First-principles data

Ga₃Ba₂Ge (space group P6/mmm) was studied in OFR2, where its DOS within ~0.4 eV of EF equals 0.454 states/eV per atom.
MoV₆(112̄0) surface (space group R3̄) (11.1 Å film) was studied in HSE, where its DOS within ~0.2 eV of EF equals 0.967 states/eV per atom.